* tetragonal FeIr6Al in No. 123, spins parallel: DFT (PBEsol) volume per atom 13.7 Å³ per atom
* orthorhombic B5N3PAs in No. 44: DFT (PBEsol) volume per atom 8.3 Å³ per atom